According to DFT (r2SCAN), SrMg₄AgZn₂ (space group R-3m, no. 166) has an intraband plasma frequency of 5.41 eV, an rms Fermi velocity ⟨v_F²⟩^(1/2) of 8.10 ×10⁵ m/s, a product of electrical resistivity ρ and carrier mean free path λ of 14.4 ×10⁻¹⁶ Ω m², a minimum plasma frequency of 3.44 eV, an ω_p,max of 6.17 eV and a best-axis ρλ of 11.7 ×10⁻¹⁶ Ω m².
According to DFT (r2SCAN), MgPt₂Zn₅ (space group Immm, no. 71) has an intraband plasma frequency of 6.06 eV, an rms Fermi velocity ⟨v_F²⟩^(1/2) of 8.78 ×10⁵ m/s, a product of electrical resistivity ρ and carrier mean free path λ of 12.7 ×10⁻¹⁶ Ω m², a minimum plasma frequency of 4.93 eV, an ω_p,max of 7.11 eV and a best-axis ρλ of 9.49 ×10⁻¹⁶ Ω m².